First-principles data

[Cd(C2H6O7P2)(H2O)4] (solvent: water), octahedral, singlet, ligand bound by 2 phosphoryl O, protonated at alcohol O and phosphoryl O ×2; ligand, in any protonation state: 1-hydroxyethane-1,1-diphosphonate; ωB97M-V/SMD//B3LYP-D4 with no outer waters; Wiberg bond order from Cd to the ligand's phosphoryl O 0.11; min. Cd–O(aqua) Wiberg bond order (WBO) 0.10; Cd–H₂O Wiberg bond order (highest value) 0.11